{"formula": "Co2Pt", "sg": "Cmcm", "case": "-3.6% uniaxial strain along [100], other dimensions held", "xc": "DFT-LDA", "magnetic moment per atom [μB per atom]": 1.2}
{"formula": "Lu2Pd3ZnSi4", "sg": "P-4m2", "xc": "MACE-MPA-0 (machine-learned potential)", "Voigt–Reuss–Hill shear modulus [GPa]": 30.21, "Hill-averaged Young's modulus [GPa]": 83.97, "C11 [GPa]": 171.2, "C12 [GPa]": 105.3, "C13 [GPa]": 108.1, "C33 [GPa]": 156.8}
{"formula": "AlB2-type B2Nb", "sg": "P6/mmm", "case": "+4.5% shear strain between [11-20] and [0001]", "xc": "DFT-LDA", "reflectance (589 nm) [%]": 69.40, "index of refraction at 589 nm": 2.115, "589 nm extinction coefficient": 4.236, "index of refraction at 193 nm": 2.480, "193 nm extinction coefficient": 2.179}
{"formula": "MgO4Y2", "sg": "Cmce", "xc": "HSE06+BSE", "binding energy of the first direct exciton [eV]": 0.566, "refractive index at λ = 589 nm from the Bethe–Salpeter equation": 2.006}
{"formula": "ordered Rb0.5Li0.5AgTe", "sg": "P-3m1", "xc": "r2SCAN meta-GGA", "mean atomic volume [A^3/atom]": 28}
{"formula": "BaSe3Y2", "sg": "P-3m1", "case": "P-3m1 order", "xc": "r2SCAN meta-GGA", "mean atomic volume [A^3/atom]": 27}
{"formula": "Cu7Fe", "sg": "I4/mmm", "xc": "BEEF-vdW", "magnetic moment per atom [μB per atom]": 0.0}
{"formula": "Cs2NbS4V", "sg": "P-6m2", "xc": "DFT-LDA", "bulk modulus B [GPa]": 83}
{"formula": "MgPPt5", "sg": "P4/mmm", "xc": "SevenNet-l3i5 (machine-learned potential)", "E_f [eV per atom]": -0.6}
{"formula": "CGaTa2 MAX phase", "xc": "r2SCAN-L", "DOS within ~0.2 eV of EF [states/eV per atom]": 0.382}
{"formula": "Hg2MgMn2Te5", "sg": "Cm", "xc": "r2SCAN meta-GGA", "average electron effective mass [m0]": 0.08}
{"formula": "RuSi", "sg": "Fm-3m", "xc": "r2SCAN meta-GGA", "DOS within ~0.2 eV of EF [states/eV per atom]": 0.357, "ΔE relative to P4/nmm [meV atom⁻¹]": 543.0}
{"formula": "Ru2CoSi", "sg": "F-43m", "xc": "HSEsol", "DOS within ~0.2 eV of EF [states/eV per atom]": 0.313, "electron spin polarization in an energy window around EF [%]": 20.29, "highest spin moment of any atom [Bohr magnetons]": 2.022}
{"formula": "PdTa", "sg": "P4/nmm", "case": "-1.5% biaxial strain in the (001) plane", "xc": "r2SCAN meta-GGA", "unit-cell edge length a [angstrom]": 3.242, "c lattice constant [angstrom]": 6.191, "crystal density [g/cc]": 14.67, "average nearest-neighbor distance ⟨dNN⟩ [angstrom]": 2.682, "minimum distance from Pd to its nearest neighbors [angstrom]": 2.682, "longest Pd–neighbour distance in the first coordination sphere [angstrom]": 3.242}
{"formula": "BaCuSeO6", "sg": "P312", "xc": "r2SCAN meta-GGA", "DOS within ~0.2 eV of EF [states/eV per atom]": 0.522}
{"formula": "Au2Se4SnSr", "sg": "I222", "xc": "DFT (PBEsol)", "E_f [eV per atom]": -0.6}
{"formula": "NaSnH", "sg": "P21/m", "xc": "BEEF-vdW", "remark": "without LO-TO splitting", "highest phonon wavenumber at q = 0 (without LO–TO splitting) [cm-1]": 1341}
{"formula": "CaIrPtSn4Sr", "sg": "Amm2", "case": "-0.5% biaxial strain in the (001) plane", "xc": "PET-OMat-S (machine-learned potential)", "strain energy Es [meV atom⁻¹]": 0.501, "average in-plane normal stress (+ tensile, − compressive) [GPa]": -0.651}
{"formula": "Cu6F8Sr", "sg": "R-3", "case": "+2.25% biaxial strain in the (0001) plane", "xc": "r2SCAN meta-GGA", "calculated band-gap energy [eV]": 0.5}
{"formula": "CrB-type ScSi", "xc": "vdW-DF3-opt1", "DOS within ~0.2 eV of EF [states/eV per atom]": 0.543, "⟨vF⟩ [10⁵ m/s]": 4.120}
{"formula": "AuCa4Pd2", "sg": "R-3m", "xc": "PET-OMAD-S (machine-learned potential)", "C44 [GPa]": 24.29, "VRH Poisson's ratio": 0.317, "polycrystalline longitudinal sound velocity [km s⁻¹]": 3.609, "polycrystalline shear wave velocity [km s⁻¹]": 1.869, "ΘD (elastic) [K]": 214.5}
{"formula": "Cu2NiSn", "sg": "P4/mmm", "xc": "HISS", "calculated band-gap energy [eV]": 0.0}
{"formula": "AsFO", "sg": "P2_1", "xc": "DFT-LDA", "average electron effective mass [m0]": 1.10}
{"formula": "MgCuNiIn", "sg": "F-43m", "xc": "DFT (PBEsol)", "wavenumber of the lowest-lying optical phonon at the Brillouin zone centre (negative if imaginary) [cm-1]": 117.5}
{"formula": "Al2Mn3Sn", "sg": "Cmmm", "xc": "HSE06 hybrid DFT", "remark": "doubtful: it includes the strain energy of another functional's geometry", "E_f [eV per atom]": 0.1}
{"formula": "HfTiSi4", "sg": "F222", "case": "-1.2% biaxial strain in the (001) plane", "xc": "r2SCAN meta-GGA", "remark": "doubtful", "strain energy Es [meV atom⁻¹]": 4.686}
{"formula": "Hg5MgSeTe5", "sg": "P3m1", "case": "-2.25% uniaxial strain along [1-100]", "xc": "r2SCAN meta-GGA", "mean atomic volume [A^3/atom]": 34}
{"formula": "Fe2Pd7Pt3", "sg": "C2/m", "xc": "DFT (PBEsol)", "magnetic moment per atom [μB per atom]": 0.8}
{"formula": "Ge4SeTe3", "sg": "Pm", "case": "+1.6% uniaxial strain along [100]", "xc": "LDA (VWN)", "calculated band-gap energy [eV]": 0.2}
{"formula": "AsIrTe", "sg": "Pca2_1", "xc": "PET-MAD-S 1.6 (machine-learned potential)", "mean atomic volume [A^3/atom]": 20}
{"formula": "C18H8S4", "sg": "P2_1/c", "xc": "DFT-LDA", "average electron effective mass [m0]": 2.58}
{"formula": "WMo2Ru3", "sg": "P-6m2", "xc": "DFT-LDA", "DOS within ~0.2 eV of EF [states/eV per atom]": 0.904}